Computed values

We ran dielectric-dependent r2SCAN hybrid on r2SCAN geometries on silicon on the carbon sublattice at a threading edge dislocation with b = 1/3⟨11-20⟩ in silicon carbide (SiC) (space group P63mc) (polytype 4H, 1/3⟨11-20⟩(1-100) slip system, ξ = [0001], minimum-energy core among those found, linear defect density of 1 per 10.1 Å) (remark: the same calculation in r2SCAN missed its lab check in Si; the clean core has a lower form, which was corrected for; may not be converged with the cell's size; a better reconstructed core would probably bind less) and found that its binding energy to the dislocation (positive if they attract, charge 0) is 5.60 eV.
We ran DFT-r2SCAN on interstitial Zr at the Frank partial of vacancy type in Si (space group Fd-3m) (Burgers vector 1/3⟨111⟩, line along ⟨110⟩, fault plane (111), core structure: 5/7 ring, with every atom fourfold, one defect per 15.4 Å of line) (remark: this method missed its lab check) and found that its binding energy to the dislocation (positive if they attract, Fermi level 0.15 eV above the valence band) is 1.59 eV and its binding energy to the dislocation (positive if they attract, Fermi level 0.54 eV above the valence band) is 1.96 eV.